Calculated properties

formula & system & functional & remark & ¹¹⁵In C_Q [MHz] \\
\hline
amorphous InZnO_x (In/Zn = 2/1) & In atom (bonded to 5 O; 3.63 Å from the defect) at an O vacancy (charge +2; the missing O was bonded to 4 In and 1 Zn; nearest metals In at 2.3 Å, In at 2.3 Å, Zn at 2.4 Å, In at 2.4 Å and In at 2.5 Å) & LAK on r²SCAN geometries & such values missed their lab check, which had only other elements; a learned potential made the glass & 221 \\